First-principles data

HSE03 gives the As1 In1(0 0 1) surface (Pa-3, No. 205) (7.5 Å thick film) (remark: doubtful: the cells may differ in a second way, such as a distortion that only some of them made, so their differences needn't come from the stated change) a calculated band gap of 1.6 eV. Experimentally, bulk As1 In1 (cubic, F-43m) has a band gap of 0.36 eV (300 K).